We ran RPBE at r²SCAN's lattice on Si on Al's site next to Zr on Al's site in α-Al2O3 in R-3c (charge 0, C3 symmetry) and found that its average distance between the defect Si atom and 3 neighboring O atoms is 1.729 Å.